Task: estimate the r2SCAN+rVV10 result for the (001) surface of BiInTe in Pnma (ending in Te over Bi, In and Te, from the bulk band edges).
Answer: electron affinity (EA) 4.27 eV